{"formula": "C26H22Cu3N8O10", "sg": "P-1", "xc": "r²SCAN+rVV10 shifted to the HSE06 gap", "principal refractive index at 589 nm (axis inclined 9° to c)": 1.83, "real part of the refractive index at 589 nm with the electric field 43° off the a axis": 1.98, "refractive index at 589 nm in a direction 48° from the b axis": 2.22}
{"formula": "AuIrMg2", "sg": "P4/mmm", "xc": "r²SCAN", "average QTAIM atomic volume of Mg [Å^3]": 5.1, "average QTAIM atomic volume of Ir [Å^3]": 27.4, "average QTAIM atomic volume of Au [Å^3]": 25.5}
{"formula": "Ba2LaFeO5", "sg": "P21/c", "xc": "r²SCAN+U", "Pugh's ratio B/G": 2.14, "longitudinal sound velocity [km s⁻¹]": 4.47, "shear wave velocity [km s⁻¹]": 2.40, "mean sound speed [km s⁻¹]": 2.68, "Debye temperature [K]": 307, "κ_min [W/(m·K)]": 0.76}
{"formula": "Ta3VW2", "sg": "P4/mmm", "xc": "r²SCAN", "D(EF) [per eV per atom]": 0.92}
{"formula": "Mg2TaMoO6", "sg": "P21/m", "xc": "r²SCAN+U", "ΔE_hull [meV per atom]": 86, "mass density [g/cm^3]": 6.42, "formation energy per atom including spin-orbit coupling [eV/atom]": -2.784}
{"formula": "CSc2SnY", "sg": "P4/mmm", "xc": "r²SCAN", "calculated VBM–CBM gap [eV]": 0.00}
{"formula": "Al8CaLa3", "sg": "R3m", "xc": "r²SCAN", "Vzz at the Ca nucleus [×10²¹ V/m²]": 0.13, "ηQ(Ca)": 0.00, "magnitude of the Ca quadrupole coupling constant [MHz]": 0.131, "Ca NQR frequency ν_NQR (highest line) [MHz]": 0.028}
{"formula": "Sc4Sb2N", "sg": "I4/mmm", "xc": "r²SCAN", "L*": 62, "CIELAB a*": -1, "CIELAB b*": -4, "C*ab": 4}
{"formula": "AgCl6Cu2Ni", "sg": "P-1", "xc": "r²SCAN+U", "plasma frequency [eV]": 0.95, "RMS Fermi velocity [×10⁵ m/s]": 1.19, "ρλ [×10⁻¹⁶ Ω m²]": 68.9, "ωp,min [eV]": 0.52, "maximum plasma frequency [eV]": 1.27, "best-axis ρλ [×10⁻¹⁶ Ω m²]": 42.0}
{"formula": "Al2O11Te4", "sg": "P21/c", "xc": "r²SCAN with spin–orbit coupling", "spin splitting of the valence band [meV]": 0.00, "valence-band linear Rashba/Dresselhaus spin-splitting coefficient [eV Å]": 0.00, "SOC-induced conduction-band spin splitting [meV]": 0.00, "SOC-induced spin-splitting parameter α (conduction band) [eV Å]": 0.00}
{"formula": "Cu2In2S6Si", "sg": "Cc", "xc": "HSE06", "calculated VBM–CBM gap [eV]": 1.69}
{"formula": "CuHfMgZn", "sg": "F-43m", "xc": "r²SCAN", "elastic constant C11 [GPa]": 149, "elastic constant C12 [GPa]": 83.7, "elastic constant C44 [GPa]": 79.0}